First-principles data

When the (101) facet of ThCr2Si2-type BaRu2As2 (7.8 Å thick film) is calculated with r2SCAN meta-GGA, the surface energy γ is 1.34 J/m².
We ran DFT (PBEsol) on the (010) facet of Cd3ZnS2Se2 in Amm2, no. 38 (10.5 Å thick film) and found that its surface energy γ is 0.34 J/m².
We ran DFT (PBEsol) on the (010) facet of TeSO4 in Ima2, no. 46 (12.3 Å thick film) and found that its surface energy γ is 0.45 J/m².
When the (010) surface of LaNi2Zn5 in Immm (3.6 Å film) is calculated with HSE06 hybrid DFT (remark: doubtful: it includes the strain energy of another functional's geometry), the surface energy γ is 1.13 J/m².
We ran PET-OMAD-S (machine-learned potential) on the (101) surface of AgSn in I4/m (8.9 Å film) and found that its surface energy γ is 0.55 J/m².
We ran optB86b-vdW on the (11-20) facet of MgCd4Se2Te3 in R3m, no. 160 (8.9 Å thick film) (remark: doubtful: it includes the strain energy of another functional's geometry) and found that its surface energy γ is 0.38 J/m².
When the (110) facet of V3W in Fm-3m, no. 225 (6.4 Å thick film) is calculated with LDA+SOC, the surface energy γ is 3.09 J/m².
When the (001) facet of TaCo2B4 in Immm, no. 71 (18.5 Å thick film) is calculated with r2SCAN+rVV10, the surface energy γ is 3.14 J/m².
When the (101) surface of CaTaGe in P4/nmm (7.2 Å film) is calculated with r2SCAN meta-GGA, the surface energy γ is 1.73 J/m².
We ran HSEsol on the (100) facet of AgCu2Al in Pmmn, no. 59 (4.3 Å thick film) (remark: doubtful: it includes the strain energy of another functional's geometry) and found that its surface energy γ is 1.28 J/m².
We ran HSE06 hybrid DFT on the (100) facet of aluminum sulfide in C2/m, no. 12 (22.3 Å thick film) and found that its surface energy γ is 0.18 J/m².
When the (100) surface of LaPt2ZnSi in P4/nmm (6.3 Å film) is calculated with vdW-DF2 (remark: doubtful: it includes the strain energy of another functional's geometry), the surface energy γ is 0.78 J/m².